Computed values

1. amorphous InGaZnO4 of low density (5.53 g/cm³), O atom (bonded to 1 In and 2 Ga at 1.84 to 2.26 Å), defect-free, quenched sample 1: LAK on r²SCAN geometries (remark: such values missed their lab check; a learned potential made the glass) quadrupole coupling C_Q of ¹⁷O 4.68 MHz